Simulation summary

(10-10) Fe2P-type Pt2Ge surface, 17.7 Å thick; MACE-MPA-0 (machine-learned potential); γ_surf: 1.25 J m-2
InOF [Fddd], Sn substituting for In, 1 in 8; GGA-PBE; lattice parameter a: 7.221 angstrom; length of lattice vector b: 8.539 angstrom; cell parameter along the c axis: 10.41 angstrom; average nearest-neighbor distance at the 6-coordinate dopant site: 2.132 angstrom; relative change in mean atomic volume: 1.404 %